Crystal; Space group; System; Method; Remark; Heat of formation [eV per atom]
Ag₆AsO₈P; #146; -; DFT (LDA); doubtful: it includes the strain energy of another functional's geometry; -0.95
Al₃Ca₃IrSi₂; #189; -; PET-OMAD-S (machine-learned potential); -; -0.59
Al₃GaLa₂Y₂; #115; -; hybrid DFT (HSE06); doubtful: it includes the strain energy of another functional's geometry; -0.52
BiI₂S₂Sb; #31; 2D slab, 1 layer; PET-OMat-S+D3(BJ) (machine-learned potential); -; -0.50